Calculated properties

CaFeCoC<sub>2</sub> [I-4m2], B<sub>C</sub>, 10% B doping by AM05 => N(E) within ~0.4 eV of E<sub>F</sub> 0.413 states/eV per atom
Sr<sub>2</sub>ScPd<sub>7</sub>P<sub>3</sub> [I-4m2], V<sub>P</sub> (q = 0) (5-fold site), 26-atom simulation cell by r2SCAN+SOC => N(E) within ~0.4 eV of E<sub>F</sub> 0.407 states/eV per atom